Calculated properties

[MS2] monoclinic Cu4Si2SeS5 in Cm, monoclinic (remark: doubtful: it includes the strain energy of another functional's geometry): energy of mixing ΔE_mix (reference states: Cu2SiS3 and Cu2SiSe3, both in space group Cmc21) = 2.572 meV per atom
[MS2] monoclinic Cu4Si2Se5S in Cm, monoclinic (remark: doubtful: it includes the strain energy of another functional's geometry): energy of mixing ΔE_mix (reference states: Cu2SiS3 and Cu2SiSe3, both in space group Cmc21) = 8.310 meV per atom
[DFT (LDA)] orthorhombic Cu2SiSe2S in Cmc2_1, orthorhombic (remark: doubtful: it includes the strain energy of another functional's geometry): energy of mixing ΔE_mix (reference states: Cu2SiS3 and Cu2SiSe3, both in space group Cmc21) = 8.562 meV per atom